Calculated properties

Fr3CsPt2H4 [Amm2] by HSE06 -> lattice parameter a 6.424 Å, length of lattice vector b 6.426 Å, unit-cell edge length c 13.60 Å, crystal density 7.077 g/cm3, mean nearest-neighbour distance 2.287 Å, smallest first-neighbour distance of francium 3.217 Å
HfNi2Si2 [Fmmm] by r2SCAN -> lattice parameter a 5.265 Å, length of lattice vector b 5.269 Å, unit-cell edge length c 9.618 Å, crystal density 8.763 g/cm3, mean nearest-neighbour distance 2.371 Å, average nearest-neighbor distance around Hf (CN = 16) 2.958 Å
BaSr2Zn [P4mm] by r2SCAN -> lattice parameter a 4.101 Å, unit-cell edge length c 10.54 Å, crystal density 3.539 g/cm3, mean nearest-neighbour distance 3.601 Å
AlB3N4 [P-4m2], ε_biax = +1.2% in the (001) plane by r2SCAN -> lattice parameter a 2.703 Å, unit-cell edge length c 7.718 Å, crystal density 3.401 g/cm3, mean nearest-neighbour distance 1.637 Å, smallest first-neighbour distance of aluminum 1.819 Å, longest center-to-vertex distance in the Al coordination polyhedron 1.819 Å
LaNi2ScSn2 [P-3m1] by r2SCAN -> lattice parameter a 4.444 Å, unit-cell edge length c 7.345 Å, crystal density 7.119 g/cm3, mean nearest-neighbour distance 2.753 Å, smallest first-neighbour distance of lanthanum 3.334 Å, longest center-to-vertex distance in the La coordination polyhedron 3.673 Å
Mg5S2Te3 [I-4m2] by r2SCAN -> lattice parameter a 4.397 Å, unit-cell edge length c 29.77 Å, crystal density 3.280 g/cm3, mean nearest-neighbour distance 2.634 Å, smallest first-neighbour distance of magnesium 2.490 Å, longest center-to-vertex distance in the Mg coordination polyhedron 2.776 Å
K3H2F [P-3m1] by r2SCAN -> lattice parameter a 3.904 Å, unit-cell edge length c 9.564 Å, crystal density 1.819 g/cm3, mean nearest-neighbour distance 2.745 Å, average nearest-neighbor distance around K (CN = 6) 2.762 Å
Cd2PbS3 [Imm2], uniaxially strained by +4.5% along [001] by r2SCAN -> lattice parameter a 4.168 Å, length of lattice vector b 12.95 Å, unit-cell edge length c 6.343 Å, crystal density 5.125 g/cm3, mean nearest-neighbour distance 2.594 Å, smallest first-neighbour distance of sulfur 2.546 Å
BiTiZr [I4/mmm] by r2SCAN -> lattice parameter a 4.200 Å, unit-cell edge length c 15.19 Å, crystal density 8.628 g/cm3, mean nearest-neighbour distance 2.900 Å, average nearest-neighbor distance around Bi (CN = 9) 3.024 Å
As2BiCd2SbSn2 [C2] by r2SCAN -> lattice parameter a 14.21 Å, length of lattice vector b 6.302 Å, unit-cell edge length c 6.456 Å, crystal density 6.079 g/cm3, mean nearest-neighbour distance 2.712 Å, lattice angle β of the conventional cell 117.0 degrees
SnTe3 [P4/mmm] by r2SCAN -> lattice parameter a 4.465 Å, unit-cell edge length c 6.498 Å, crystal density 6.430 g/cm3, mean nearest-neighbour distance 3.157 Å
RbCl2 [I4/mmm] by HSE06 -> lattice parameter a 4.628 Å, unit-cell edge length c 21.68 Å, crystal density 2.237 g/cm3, mean nearest-neighbour distance 2.744 Å